First-principles data

Calculations on the gas-phase dissociative ionization e⁻ + AlMe(NH3) → Al(NH3)⁺ + CH3 + 2 e⁻ with B2GP-PLYP-D3(BJ)//ωB97X-D3(BJ) (remark: not checked against measurements) yield a thermochemical reaction threshold ΔE(0 K) of 7.77 eV.
With PBE0-D3(BJ)//ωB97X-D3(BJ), we obtain for the gas-phase dissociative ionization e⁻ + SiHMe(OEt) → SiMe(OEt) + H⁺ + 2 e⁻ (remark: not checked against measurements) a thermochemical reaction threshold ΔE(0 K) of 15.98 eV.
Calculations on the gas-phase ion-pair formation e⁻ + ZnCl(hfac) → Zn(hfac)⁺ + Cl⁻ + e⁻ (hfac: hexafluoroacetylacetonato) with PBE0-D3(BJ)//ωB97X-D3(BJ) (remark: not checked against measurements) yield a thermochemical reaction threshold ΔE(0 K) of 8.74 eV.
Calculations on the gas-phase dissociative ionization e⁻ + MoPhF5 → MoPhF4 + F⁺ + 2 e⁻ with r2SCAN-D4//ωB97X-D3(BJ) (remark: not checked against measurements) yield a thermochemical reaction threshold ΔE(0 K) of 20.98 eV.
With r2SCAN-D4//ωB97X-D3(BJ), we obtain for the gas-phase EI fragmentation pathway HfCl(OH)3 + e⁻ → Hf(OH)3 + Cl⁺ + 2e⁻ (remark: not checked against measurements) a thermochemical reaction threshold ΔE(0 K) of 18.39 eV.
Calculations on the gas-phase ion-pair formation e⁻ + CoCl2(NCMe) → CoCl2⁻ + MeCN⁺ + e⁻ (NCMe: acetonitrile) with ωB97M-V//ωB97X-D3(BJ) (remark: not checked against measurements) yield a thermochemical reaction threshold ΔE(0 K) of 10.18 eV.
Calculations on the gas-phase dissociative ionization e⁻ + GeMe(NMe2) → GeMe⁺ + NMe2 + 2 e⁻ with CCSD(T)//ωB97X-D3(BJ) (remark: not checked against measurements) yield a thermochemical reaction threshold ΔE(0 K) of 10.40 eV.
Calculations on the gas-phase ion-pair formation e⁻ + TiCp2Me2 → TiCpMe2⁺ + Cp⁻ + e⁻ with PBE0-D3(BJ)//ωB97X-D3(BJ) (remark: not checked against measurements) yield a thermochemical reaction threshold ΔE(0 K) of 7.97 eV.
With r2SCAN-D4//ωB97X-D3(BJ), we obtain for the electron-attachment-induced fragmentation of vapor-phase Si2H3 into SiH2Si⁻ and neutral H (parent molecule: disilenyl radical) (remark: not checked against measurements) a thermochemical reaction threshold ΔE(0 K) of 0.86 eV.
With PBE0-D3(BJ)//ωB97X-D3(BJ), we obtain for the gas-phase dissociative ionization e⁻ + BMe2(OCH2CF3) → BMe(OCH2CF3) + CH3⁺ + 2 e⁻ (remark: not checked against measurements) a thermochemical reaction threshold ΔE(0 K) of 14.29 eV.
With r2SCAN-D4//ωB97X-D3(BJ), we obtain for the reaction C2F3Br(g) + e⁻ → CF2CBr⁺(g) + F(g) + 2e⁻ (parent molecule: bromotrifluoroethylene) (remark: a ground state's spin is unsure) a thermochemical reaction threshold ΔE(0 K) of 14.16 eV.
With ωB97M-V//ωB97X-D3(BJ), we obtain for the Br⁻ + WClBr2⁺ ion-pair channel of gas-phase WClBr3 under electron impact (remark: not checked against measurements; a ground state's spin is unsure) a thermochemical reaction threshold ΔE(0 K) of 8.05 eV.